DFT results

[HISS] CdHg4S2Se3 [Imm2, orthorhombic], (100) slab, 8.5 Å thin film: calculated direct band gap = 1.737 eV
[HSE] MgCdZn4O6, (100)-cut slab, approximately 13 Å in thickness, {001}-oriented in the parent tetragonal frame, nickel in place of the outermost zinc: magnetic moment per atom = 0.33 μB/atom
[GGA-PBEsol] ZrMo2SiC4 [P3m1, trigonal], (11-20) slab, 3.4 Å thin film: workfunction = 3.78 eV
[HSE] Ca2PtSi [P21/m, monoclinic]: formation enthalpy = -0.82 eV/atom
[vdW-DF2] Ba2ZnO3 [C2/c]: calculated largest energy gap near the Fermi level = 2.996 eV, calculated E_gap (HOMO-LUMO) = 2.996 eV
[AK13] wadsleyite (Mg2SiO4), substitutional titanium on the magnesium site (site 1 of 3), 1 in every 8 substituted: net magnetic moment of the simulation cell (spin only) = 1.998 μ_B, maximum atom-resolved spin moment = 1.691 μ_B
[GGA-PBEsol] SrRuGe3 [P63/mmc, hexagonal], (11-20) slab, 9.2 Å thin film: workfunction = 4.14 eV
[HISS] Mg2La3In [C2/m, monoclinic], substitutional thallium on the indium site, 1 in every 4 substituted: density of states N(E) averaged over approximately EF ± 0.4 eV = 0.775 states/eV per atom
[GGA-PBEsol] Tl2ReCl2Br4 [C2/m, monoclinic], (001) slab, 11.8 Å thin film (remark: not the ground state): E_vac − E_CBM = 4.97 eV
[vdW-DF3-opt1] TiSi2C3 [P3m1, trigonal], (11-20) slab, 7.8 Å thin film (remark: doubtful: it includes the strain energy of another functional's geometry): specific surface energy = 2.50 J/m2
[GGA-PBEsol] CuAl8, (100)-cut slab, ~8 Å thick ({110} of the parent cubic lattice): workfunction = 3.87 eV
[r²SCAN] Ga2AlP3 [C2, monoclinic], (100) slab, 11.6 Å thin film: E_vac − E_VBM = 5.68 eV
[GGA-PBEsol] Ge [P42/mnm], neutral Ge vacancy (site 2 of 2), 48-atom cell, from the pure elements (remark: doubtful): defect formation energy = 2.85 eV
[LAK] Ru6GaGe [P-6m2] (remark: doubtful: the average over energy may be far from the value at the Fermi level itself, and can even change the other way): density of states N(E) averaged over approximately EF ± 0.4 eV = 1.304 states/eV per atom
[r²SCAN] In2GaSb3 [C2/m] (remark: doubtful: it relaxed to a cell whose proportions differ from the given one's by over 8%): average volume per atom = 27.5 Å3/atom
[HISS] CrPd4 [I4/m, tetragonal], (110) slab, 12.9 Å thin film (remark: not the ground state; doubtful: it includes the strain energy of another functional's geometry): specific surface energy = 1.51 J/m2